First-principles data

[r2SCAN] SrMgAgSn2 (I-4m2), -3% uniaxial strain along [001]: lowest optical phonon at the zone centre (negative if imaginary) = 33.62 cm⁻¹
[PBEsol] Nb₅Ni (Cmmm), +2% isotropic strain within the (001) plane: lowest optical phonon at the zone centre (negative if imaginary) = 99.98 cm⁻¹
[r2SCAN] Ba₂IrO₄ (I4/mmm) (remark: without LO-TO splitting): highest zone-center phonon frequency = 551 cm-1
[rev-vdW-DF2] SrMg2Sn2 (I4/mmm), -1.2% uniaxial strain along [110]: density of states within about 0.2 eV of the Fermi level = 0.395 states/eV per atom, energy relative to the unstrained cell = 0.584 meV/atom, uniaxial stress, positive in tension = -0.546 GPa
[MACE-MPA-0 (machine-learned potential)] CaNbSbO₆ (Cm): transverse speed of sound in a polycrystal = 3.170 km/s, elastic Debye temperature = 430.9 K
[PBEsol] BaMgCu₂Al₂ (P-3m1) (remark: without LO-TO splitting): highest zone-center phonon frequency = 307 cm-1
[HISS+SOC] BaSrH₃I (C2/m): calculated band gap = 3.40 eV
[PET-OMat-S (machine-learned potential)] MnGa₄ (Im-3m): formation energy = -0.18 eV/atom
[LDA] Si₃Ge₂Sn (Imm2): hole mass (harmonic mean over directions) = 0.146 m_e, shear modulus (Hill average) = 53.72 GPa, Young's modulus (Hill average) = 130.9 GPa, Poisson's ratio (Hill average) = 0.219, Vickers hardness (empirical estimate) = 8.111 GPa
[PET-MAD-S 1.6 (machine-learned potential)] Zn₄S₂SeTe (P4mm) (remark: without LO-TO splitting): highest zone-center phonon frequency = 339 cm-1
[SevenNet-l3i5 (machine-learned potential)] Hf4SnPbAs6 (I-42m), +1.6% biaxial strain in the (100) plane: volume = 20.7 Å³/atom
[HSE06] HfVW₂ (Cmmm), in the NbVW₂ lattice: calculated band gap = 0.00 eV
[PBEsol] SrMg₂P₂ (P-3m1), +2.4% uniaxial deformation along [0001]: volume = 23.1 Å³/atom
[PBEsol] Ta4NiIr7 (C2/m), -1% biaxial strain in the (001) plane: density of states within about 0.4 eV of the Fermi level = 0.572 states/eV per atom, energy relative to the unstrained cell = 4.735 meV/atom, mean in-plane stress, positive in tension = -5.293 GPa
[PBEsol] AgSnSb (F-43m), +2.25% uniaxial strain along [001] (remark: doubtful): lowest optical phonon at the zone centre (negative if imaginary) = 59.98 cm⁻¹
[MACE-MPA-0 (machine-learned potential)] Ag₃Al₅ (Amm2): bulk modulus = 79 GPa
[HSE06] NaLiCu₂S₂ (Imm2): volume = 16.7 Å³/atom
[r2SCAN] Y₂BiO₂ (I4/mmm): formation energy = -2.96 eV/atom
[vdW-DF2] ZrIr₂Ga (P4/mmm) (remark: doubtful): mean Fermi velocity = 5.260 10⁵ m/s
[BLYP] MgCd₂Zn₂S₅ (Imm2): hole mass (harmonic mean over directions) = 0.466 m_e, shear modulus (Hill average) = 21.96 GPa, Young's modulus (Hill average) = 57.67 GPa, Poisson's ratio (Hill average) = 0.313, longitudinal speed of sound in a polycrystal = 4.696 km/s
[PET-MAD-S 1.6 (machine-learned potential)] Tl2CdZnF6 (Fm-3m): lowest optical phonon at the zone centre (negative if imaginary) = 38.29 cm⁻¹
[PBEsol] CsLiPtF₆ (P312), in the RbLiPtF₆ lattice: calculated band gap = 2.73 eV
[PBEsol] LiSrAs (P-6m2): mean electron effective mass = 0.79 m_e
[HSE06+D3(BJ)] selenium (Se) (C2/m): lowest optical phonon at the zone centre (negative if imaginary) = -75.67 cm⁻¹
[HSE06] Ba₂ScTaO₆ (P4/mmm): volume = 13.9 Å³/atom
[PBEsol+D3(BJ)] AlAsGeSe (P3m1): lowest optical phonon at the zone centre (negative if imaginary) = 56.20 cm⁻¹
[PBEsol] CsPN₂ (Fd-3m): lowest optical phonon at the zone centre (negative if imaginary) = 141.3 cm⁻¹
[HISS] LuTaN₂ (P6₃/mmc): lowest optical phonon at the zone centre (negative if imaginary) = 91.54 cm⁻¹
[PET-OMat-S (machine-learned potential)] TlYTe₂ (R3m): elastic constant C44 = 15.59 GPa, Poisson's ratio (Hill average) = 0.287, longitudinal speed of sound in a polycrystal = 2.770 km/s, transverse speed of sound in a polycrystal = 1.513 km/s, elastic Debye temperature = 152.8 K
[HSE06] LaCo₂B₂ (I4/mmm), under biaxial strain of -3% in the (001) plane, other dimensions fixed (remark: without LO-TO splitting): highest zone-center phonon frequency = 663 cm-1
[r2SCAN] Ti₃Co₂Ir₃ (P-62m), -3.6% uniaxial deformation along [0001]: density of states within about 0.2 eV of the Fermi level = 0.960 states/eV per atom, energy relative to the unstrained cell = 17.07 meV/atom, uniaxial stress, positive in tension = -10.45 GPa
[PBEsol] SrCaNBr (R-3m) (remark: without LO-TO splitting): highest zone-center phonon frequency = 464 cm-1